formula & space group & system & theory & remark & K–N stretching force constant for the nearest N among the neighbors of K and of its initial site [eV/Å²] & K–N stretching force constant for the 2nd nearest N atom among the neighbors of K and of its initial site [eV/Å²] & longitudinal spring constant between potassium and its 3rd through 4th nearest nitrogen atoms among the neighbors of its relaxed and initial positions [eV/Å²] & stretching constant k(K–N) for the 5th nearest N among atoms neighboring K or its starting site [eV/Å²] \\
\hline
β-Si3N4 & P63/m & K on Si's site, charge -3, K relaxed off the site, like an interstitial beside a vacancy & HSE & its small supercell probably lowers the symmetry; rough, as a distortion around the defect is nearly unstable & 4.6 & 2.9 & 1.5 & -0.2 \\